a-Al2O3 (7.2 OH/nm²), (cyclopentadienyl)indium adsorbed, 1.11 nm² periodic slab model by r2SCAN+rVV10 (remark: one patch of a glass that a learned potential made; the adsorbed molecule has a nearly broken bond; the slab has a lower form) → shortest distance from the molecule's C to the surface's Al 2.10 Å, shortest distance from the molecule's In to the surface's O 2.40 Å, shortest distance from the molecule's In to the surface's Al 3.33 Å, elongation of the molecule's most stretched In-C bond on adsorption 70 %, net Bader charge of the adsorbed molecule 0.02 e